Computed values

perovskite SrZrO3:Na,F (1 Na_Sr + 1 F_O per 8 f.u.), lowest arrangement found, stress-free, space group Pm, pseudocubic axes a ≤ b ≤ c, single domain at 0 K and fixed strain by r2SCAN+rVV10 with PBEsol's Born charges and ε∞ (remark: this method missed its lab check; the cell is polar, so this may be a frozen ferroelectric's response; its force constants are noisier than usual) → mean static permittivity 34.0, static permittivity along a 36.2, static permittivity along b 30.9, static permittivity along c 34.9
cyclo[C(CHCH3)CH(O)CHCHCH] adsorbed on Rh(100) by rev-vdW-DF2 (remark: this method missed its lab check) → formation energy (against CH4(g), H2O(g) and H2(g)) 5.57 eV
grain-boundary diffusion of Sb along the (11-21)[1-100] symmetric tilt boundary of hcp Ru by DFT-PBEsol (remark: the same calculation in r2SCAN missed its lab check) → migration barrier of the pair of substitutional Sb and a vacancy on Ru sites (along [1-100]) 1.97 eV, migration barrier of the pair of substitutional Sb and a vacancy on Ru sites (along [11-2-6]) 1.97 eV
monoclinic hafnia in P21/c, W_Hf–H_i, net spin 1 μB at charge +2 and 2 μB at charge +1, in a metastable form at charge +1 by DFT-r2SCAN (remark: the spin is unsure; the pair isn't bound at some charges; the host also self-traps holes; such values missed their lab check) → emission width at 0 K (hole capture at charge +1) 0.52 eV
amorphous SiO2 of ordinary density, built by bond switching, reaction Si-O + H2 → Si-H + H-O of one molecule with one Si-O bond, at one 1.6 Å bond picked as typical, with the attacked Si bonded to 4 O, and the leaving O to 2 Si at an angle of 147° to the bond, at the transition state by r2SCAN+rVV10 (remark: the glass is a bond-switching model) → Bader charge of the attacked Si 3.22 e, Bader charge of the leaving O -1.53 e, Bader charge of the molecule's attacking H -0.61 e, Bader charge of the transferred H 0.56 e
amorphous In-Ga-Zn oxide (In:Ga:Zn = 2:3:1), O atom (neighbours Ga at 1.82 Å (which has 5 O), Ga at 1.86 Å (5 O), In at 2.07 Å (5 O); 3.01 Å from the defect) at an O vacancy (charge 0; the missing O was bonded to 1 In and 2 Ga; nearest metals Ga at 1.6 Å, Ga at 1.6 Å, In at 2.3 Å, Ga at 3.5 Å and Ga at 3.8 Å), 1 eV broadening, energy scale calibrated to ZnO's measured peak by r2SCAN with a full core hole (remark: such values missed their lab check; a learned potential made the glass) → onset of the O K-edge absorption (where the cross-section reaches 0.25 Mb) 531.57 eV, centroid of the O K-edge absorption (over 528 to 548 eV) 539.25 eV, peak energy of the O K-edge absorption (1st of 3 peaks) 534.2 eV, peak energy of the O K-edge absorption (2nd of 3 peaks) 539.5 eV, peak energy of the O K-edge absorption (3rd of 3 peaks) 541.8 eV
MoHCp(CO)3 adsorbed on Mo(110) precovered with 11.4 H per nm², 1.75 nm² cell by rev-vdW-DF2 (remark: it may split as it lands) → shortest bond from adsorbate Mo to surface Mo 2.75 Å, shortest bond from adsorbate C to surface Mo 2.11 Å, shortest bond from adsorbate O to surface Mo 2.13 Å, shortest bond from adsorbate H to surface Mo 1.89 Å, longest Mo-C bond length within the adsorbate 2.37 Å, longest C-C bond length within the adsorbate 1.43 Å
A-lanthana, Sr_La–H_i, charge -1, spin 1/2, about Cs symmetry, nucleus: La with 7 O at 2.35 to 2.74 Å, 4.84 Å from the atom with the most spin, mean of 2 alike by DD-PBE0 on HSE06 geometries (remark: this charge is never the stable one; the isotropic part lacks core polarization) → isotropic ¹³⁹La hyperfine coupling a 19.9 MHz, axial ¹³⁹La hyperfine coupling b (A∥ = a + 2b) 3.19 MHz
4H-polytype SiC(0001) with every topmost Si atom bearing one OH, ordered monolayer of the aminosilane C12H29NSi (O-H* + R-SiMe2(NMe2) → O-SiMe2R* + HNMe2, R = octyl), 2.04 molecules per nm², 1 per cell by BEEF-vdW on rev-vdW-DF2 geometries (remark: this kind of calculation missed its lab check; on the hexagonally stacked one of this polytype's two terraces; such changes were mostly too negative; the uncoated slab has two close forms, which differ in work function) → change in work function on coating (the step in the vacuum level, with no band bending) 0.06 eV
GaMe3 adsorbed on AlN(10-10), with one F on each top Al and one H on each top N, coverage 1.08 per nm², intact by RPBE-D3//r2SCAN+rVV10 (remark: not checked against measurements) → adsorption energy (negative if bound) -0.57 eV
SiI3OCH(CH2N(CH3)2)(CH3)* → SiI2OCH(CH2N(CH3)2)(CH3)* + I* over NiSi(010), Ni/Si termination, axes b < a < c by optB88-vdW//rev-vdW-DF2 (remark: not checked against measurements; the surface itself rearranges) → reaction energy (each species adsorbed separately) -1.59 eV
cubic zirconium mononitride in Fm-3m, Hf_Zr center by DFT-r2SCAN → Bader charge of Hf 2.13 e, magnetic moment of Hf 0 μB, relaxation volume -0.9 Å³, shortest Hf-N distance 2.26 Å
wurtzite gallium(III) nitride in P63mc, B_Ga–N_i, charge +3, Cs symmetry, local vibrational mode: the highest of 13, shared by the defect's N and B by HSE06 at r2SCAN's lattice → harmonic wavenumber 1371 cm-1
BN in F-43m, recoiling B atom, bonded to 4 N, 184-atom cell at 0 K, kicked along [-1 -0.72 0.65], 11° from pointing at a bonded neighbour, on a line that passes 0.3 Å from the N atom 1.5 Å ahead, one trajectory after a recoil of 35.7 eV by r2SCAN molecular dynamics → potential energy over the perfect crystal's (at 24.19 fs) 26.92 eV, potential energy over the perfect crystal's (at 35.34 fs) 25.73 eV, potential energy over the perfect crystal's (at 52.03 fs) 25.00 eV, potential energy over the perfect crystal's (at 76.18 fs) 23.49 eV, potential energy over the perfect crystal's (at 114.23 fs) 21.70 eV, potential energy over the perfect crystal's (at 171.19 fs) 20.37 eV
SiHCl3 adsorbed on Si-terminated Mo3Si(110) precovered with 16.3 O per nm², 1.35 nm² cell by rev-vdW-DF2 (remark: the surface itself rearranges; the layer rearranges into a lower form than its reference; the search may have missed a lower arrangement of the layer; may include a further rebuilding of the surface) → longest Cl-Si bond length within the adsorbate 2.06 Å, Si-H bond length within the adsorbate 1.47 Å
α-aluminum oxide, F_O–Hf_Al, charge 0 by DFT-r2SCAN → Bader charge of O (one atom 2.6 Å from the defect's centre) -1.56 e, Bader charge of O (one atom 2.7 Å from the defect's centre) -1.67 e, Bader charge of O (one atom 3.0 Å from the defect's centre) -1.67 e, Bader charge of Al (one atom 3.0 Å from the defect's centre) 2.51 e, Bader charge of O (one atom 3.2 Å from the defect's centre) -1.59 e, Bader charge of O (mean over 2 atoms 3.4 Å from the defect's centre) -1.67 e
Ga-Zn-O in the amorphous phase (Ga:Zn at. ratio 5:1), Ga atom (bonded to 4 O; 2.38 Å from the defect) at an O vacancy (charge +2; the missing O was bonded to 3 Ga; nearest metals Ga at 1.8 Å, Ga at 2.0 Å, Ga at 2.4 Å, Ga at 3.2 Å and Ga at 3.2 Å) by DFT-r2SCAN (remark: not checked against measurements; a learned potential made the glass; without the cell's charged background, about 0.2 eV higher per unit of positive charge; with the core hole its sign may differ) → initial-state Ga 1s binding-energy shift (relative to its element's mean in the defect-free film) 0.21 eV, initial-state Ga 1s binding-energy shift (relative to the same atom without the defect) 0.10 eV
(2×1)-reconstructed Si(100) surface with one Si–OH and one Si–H per dimer, all Si–OH on the same side of the row, S atom (in COS; bonded to C) of reacted COS (inserted into a surface Si-Si bond), coverage 0.85 per nm² by r2SCAN+rVV10 (remark: the surface is metastable, as it has a lower form; other products may be lower) → bond length S-C 1.64 Å, height above the adsorbate-free surface's top heavy atom 1.0 Å
otherwise H-covered Ge(001)-2×1, reaction NH3(g) → NH2* + H* (dissociative adsorption; NH2 goes to the Ge atom and H to the Sn atom) at the two atoms of one dimer (bare Ge and bare Sn), 2.56 nm² cell by r2SCAN+rVV10 (remark: not checked against measurements) → adsorption energy before reaction (negative if bound) -1.15 eV, reaction energy (from the separated reactants to the product) -0.76 eV
In-Zn-O in the amorphous phase (In:Zn at. ratio 2:1), O atom (bonded to 1 In and 2 Zn; to 2 In and 2 Zn without the defect; 2.91 Å from the defect) at an O vacancy (charge +2; the missing O was bonded to 3 In; nearest metals In at 2.0 Å, In at 2.3 Å, Zn at 3.3 Å, In at 3.3 Å and In at 3.6 Å) by HSE06 on r2SCAN geometries (remark: such values missed their lab check; a learned potential made the glass; the structure isn't a minimum in HSE06; includes a lasting rearrangement of the glass) → quadrupole coupling C_Q of ¹⁷O 4.82 MHz
cubic trinickel silicide in Pm-3m, In_i center by RPBE on r2SCAN geometries (remark: not checked against measurements; a lower, disordered structure isn't counted; it pushes an atom of Ni off its site) → solution energy (against bulk In) 4.63 eV
Si-O scission by HF with H3PO4 (aqueous, SiO2 modeled as the cluster Si(OSiH3)(OH)2-OH), 3 further explicit waters, etchant at 1 mol/L, its parts already together, associative path by ωB97M-V/SMD//B3LYP-D4 (remark: this method missed its lab check) → electronic energy of the reactant complex relative to the separated reactants -43.1 kJ/mol, electronic energy of the first transition state relative to the separated reactants (Si-F forms and H transfer) -21.0 kJ/mol, electronic energy of the first intermediate relative to the separated reactants (adduct) -44.3 kJ/mol, electronic energy of the second transition state relative to the separated reactants (H transfer) -33.0 kJ/mol, electronic energy of the second intermediate relative to the separated reactants (adduct) -48.5 kJ/mol, electronic energy of the third transition state relative to the separated reactants (Si-O breaks) -36.1 kJ/mol
monoclinic zirconium dioxide in P21/c, La_Zr–Nb_Zr, charge 0, atom: Nb with 7 O at 1.88 to 2.26 Å, part of the defect by PBEsol ΔSCF on r2SCAN geometries (remark: such values missed their lab check, which had only other elements) → core-level Nb 3d binding-energy shift (relative to Nb on Zr's site at charge +1) -0.28 eV
In-Ga-O in the amorphous phase (In:Ga at. ratio 1:1), O atom (bonded to 3 In; 3.30 Å from the defect) at an O vacancy (charge +2; the missing O was bonded to 2 In and 1 Ga; nearest metals In at 2.3 Å, In at 2.4 Å, Ga at 3.3 Å, In at 3.4 Å and In at 3.6 Å) by DFT-r2SCAN (remark: such values missed their lab check; a learned potential made the glass) → quadrupole coupling C_Q of ¹⁷O 5.70 MHz, field-gradient asymmetry η 0.58
non-crystalline In–Ga–Zn oxide with [In]:[Ga]:[Zn] = 2:1:3, Zn atom (bonded to 4 O and 1 H; to 4 O without the defect; 1.83 Å from the defect) at an O vacancy holding two H (charge 0; as two H on metals; the missing O was bonded to 3 In and 1 Zn; nearest metals In at 2.0 Å, Zn at 2.3 Å, In at 2.5 Å, In at 2.5 Å and Zn at 2.6 Å) by DFT-r2SCAN (remark: not checked against measurements; a learned potential made the glass; with the core hole its sign may differ) → initial-state Zn 1s binding-energy shift (relative to its element's mean in the defect-free film) -0.10 eV, initial-state Zn 1s binding-energy shift (relative to the same atom without the defect) 0.08 eV
(01-12) surface of InF3, ligand transfer F* + HI → I* + HF, which hands I to a top In atom (originally bonded to 6 F), 1.17 nm² cell by ωB97M-V//r2SCAN+rVV10 (remark: r2SCAN+rVV10 missed its lab check on barriers) → activation barrier (from the adsorbed state) 0.27 eV, transition-state energy (relative to the separated reactants) -0.11 eV, reverse barrier (from the adsorbed products) 0.93 eV
intermediate in the aqueous cleavage of the Si-O bond of Si(CH2SiH3)(OH)2-OSiH3 (a cluster model of a low-k film or a silane's monolayer) by HF2⁻, 3 further explicit waters, etchant at 1 mol/L, associative path; at this point: adduct by B3LYP-D4/C-PCM → Si-O distance (bond to the leaving group) 1.766 Å, Si-F distance (new bond) 1.817 Å, angle between the new bond and the bond to the leaving group 176 degrees
cubic scandium trialuminide in Pm-3m, L12 structure, in compression along [110], other stresses relaxed by DFT-PBEsol (remark: past the first instability in r2SCAN) → true compressive stress (at 18% compressive strain) 76.3 GPa, true compressive stress (at 20% compressive strain) 92.1 GPa, true compressive stress (at 22% compressive strain) 109.6 GPa, true compressive stress (at 24% compressive strain) 130.3 GPa, true compressive stress (at 26% compressive strain) 154.4 GPa, true compressive stress (at 28% compressive strain) 179.3 GPa
RuCl4 adsorbed on Ru/Si-terminated CsCl-type RuSi(110) precovered with 16.5 Ru per nm², 0.97 nm² cell by RPBE//rev-vdW-DF2 (remark: the same calculation in rev-vdW-DF2 missed its lab check on clean surfaces; the program warned about an electronic state; an adsorbed state may be short-lived; it may split as it lands) → adsorption energy (negative if bound) -4.91 eV, change in adsorption energy from the clean surface (positive if weaker) -2.58 eV
zinc-blende indium(III) phosphide, N_P–O_P, charge -1, C1 but nearly Cs symmetry, local vibrational mode: the 2nd highest of 5 by HSE06 at r2SCAN's lattice → harmonic wavenumber (64-site cell, one k-point) 471 cm-1
amorphous In-Ga-Zn oxide (In:Ga:Zn = 10:1:1), O atom (bonded to 4 In; 3.83 Å from the defect) at an O vacancy holding one H (charge -1; as H on metal; the missing O was bonded to 4 In; nearest metals In at 1.7 Å, In at 1.9 Å, In at 2.6 Å, In at 2.6 Å and In at 4.0 Å) by HSE06 on r2SCAN geometries (remark: such values missed their lab check; a learned potential made the glass; it may ionize in a larger cell; metals trap two of the electrons, and in HSE06 such forms are almost never as stable as charge +1) → quadrupole coupling C_Q of ¹⁷O -3.45 MHz
ZrO2 + 6.25 at.% Ca + 6.25 at.% W (cation basis), orthorhombic Pbca, antipolar, stress-free, one quasi-random Zr28Ca2W2O64 cell by DFT-r2SCAN (remark: not checked against measurements) → energy relative to the polar Pca21 phase -8.3 meV per formula unit